First-principles data

1. MoP [P-6m2], iridium-for-phosphorus substitution: DFT (r2SCAN) Ir Bader charge -0.82 e, μ(Ir) 0 μB, trace of the relaxation volume tensor 6.6 Å^3, shortest Ir-Mo interatomic distance 2.55 Å, shortest Ir-P interatomic distance 3.10 Å
2. outward diffusion of F at the Al-terminated Al3Ti(110) surface, the most weakly bound atom of an adsorbed layer of 5.7 F atoms/nm² (4 per cell), with the others left on the surface, from its most stable site 2.15 to 5 Å deep to that up to 2.15 Å deep: RPBE on rescaled rev-vdW-DF2 geometries (remark: not checked against measurements; not the effective barrier, as the route passes a lower minimum that would trap the atom) transition-state energy relative to the initial state, excluding zero-point energy 0.06 eV
3. non-crystalline In-Ga oxide of metal composition In:Ga = 2:1, O atom (bonded to 2 In and 1 Ga; to 3 In and 1 Ga without the defect; 1.72 Å from the defect) at interstitial H (charge -1; as a hydroxyl; nearest metals Ga at 2.3 Å, In at 2.4 Å, In at 2.5 Å, In at 2.7 Å and In at 2.8 Å): DFT (r2SCAN) (remark: such values missed their lab check; a learned potential made the glass; it may ionize in a larger cell; metals trap two of the electrons, and in HSE06 such forms are almost never as stable as charge +1) ¹⁷O NMR quadrupolar coupling parameter C_Q 5.32 MHz, ηQ 0.58
4. [RuO2(H2PO4)(OH)(H2O)] in water, trigonal bipyramidal, singlet, ligand bound by 1 phosphoryl O, protonated at phosphoryl O ×2; ligand, in any protonation state: phosphate: B3LYP-D4/C-PCM with no outer waters (remark: a closed shell was kept, though an open one is lower) ruthenium–phosphoryl O bond length 2.000 Å, length of the terminal Ru–oxo bond 1.681 Å, r(Ru-OH) 1.875 Å, Ru–OH₂ distance 2.132 Å
5. beta-Si3N4 [P63/m], Ir on Si's site, charge 0, spin 1/2, about Cs symmetry, nucleus: Ir with 5 N at 1.86 to 2.49 Å, part of the defect and with the most spin: DD-PBE0 on HSE06 geometries (remark: transition-metal guests' couplings missed their lab check; much of the isotropic part may be the PAW potential's error; the PAW potential made test molecules' isotropic parts too large; the orbital term is left out, and may be large; the isotropic part lacks core polarization) ¹⁹³Ir isotropic hyperfine coupling constant A_iso -55.2 MHz
6. Ba-doped polar orthorhombic Hf0.5Zr0.5O2 (Pca2₁) with Ba on 3.12% of cation sites and charge-compensating vacancies on 1.56% of O sites, lattice-matched to the polar phase's (111) plane under +3% biaxial strain, own minimum-energy orientation, cation disorder from a single Zr16Hf15BaO63 SQS: r²SCAN+rVV10 average QTAIM atomic charge of Ba 1.54 e, average QTAIM atomic charge of Hf 2.73 e, average QTAIM atomic charge of Zr 2.68 e, average QTAIM atomic charge of O -1.36 e
7. α-cristobalite SiO2(101) with 4.9 single silanols per nm², surface O atom (bonded to Si, and to In of the adsorbate; accepting an H bond from O; 0.4 Å below the adsorbate-free surface's top heavy atom) beside the adsorbed product of the step O-InEt2* + O3 → O-InEt(OOOEt)* (earlier: InEt3 binds at O-H and loses Et as C2H6), coverage 0.61 per nm²: r²SCAN+rVV10 (remark: the product may have lower forms) O–Si bond length 1.60 Å, O–In bond length to the adsorbate 2.06 Å, acceptor···H separation in the H bond accepted from O–H 2.16 Å
8. ordered Ga0.25Al0.75P [P-43m], bismuth-for-aluminum substitution, ordered phase of the alloy: DFT (r2SCAN) QTAIM charge of the Bi atom with the defect in the +2 charge state 0.80 e, QTAIM charge of the Bi atom with the defect in the +1 charge state 0.82 e, QTAIM charge of the Bi atom with the defect in the 0 charge state 0.84 e
9. amorphous In-Ga-Zn oxide (In:Ga:Zn = 5:1:6), Zn atom (bonded to 4 O; 3.05 Å from the defect) at an O vacancy (charge 0; the missing O was bonded to 2 In and 2 Zn; nearest metals In at 1.7 Å, Zn at 1.7 Å, In at 2.4 Å, Zn at 2.7 Å and Zn at 3.1 Å): DFT (r2SCAN) (remark: such values missed their lab check; a learned potential made the glass) ⁶⁷Zn quadrupole coupling C_Q (eQV_zz/h) 12.5 MHz, ηQ 0.16
10. non-crystalline In-Zn oxide of metal composition In:Zn = 2:1, O atom (bonded to 3 In; 3.72 Å from the defect) at interstitial H (charge -1; as H on metal; nearest metals Zn at 1.6 Å, Zn at 2.4 Å, In at 2.7 Å, In at 3.3 Å and In at 3.4 Å): DFT (r2SCAN) (remark: not checked against measurements; a learned potential made the glass; usually not the lowest form at this charge; without the cell's charged background, about 0.2 eV higher per unit of positive charge; with the core hole its sign may differ) ΔEB(O 1s, initial state) with respect to the pristine-film O average -0.21 eV, O 1s binding energy shift without final-state effects, relative to the same atom in the absence of the defect -0.17 eV
11. bixbyite In2O3 [Ia-3], C on O's site next to interstitial H, charge 0, spin 1/2, about C1 symmetry, nucleus: O with 4 In at 2.15 to 2.24 Å, 2.94 Å from the atom with the most spin: hybrid DFT (HSE06) (remark: this charge is never the stable one) ¹⁷O A-tensor eigenvalue of smallest magnitude -23.8 MHz, ¹⁷O principal hyperfine coupling constant (middle by magnitude) -24.1 MHz, ¹⁷O A-tensor eigenvalue of largest magnitude -67.8 MHz, core-polarisation term of the isotropic ¹⁷O HFCC 12.2 MHz
12. Si vacancy defect near the (001) Si/Si4O5N2 interface, depth 1.0 Å in Si (interface 1), 1 O + 3 Si coordination: hybrid DFT (HSE06) (remark: one site in one model; this method missed its lab check) isotropic HFCC (29Si) of the atom with the largest spin population, charge state +1 -219.5 MHz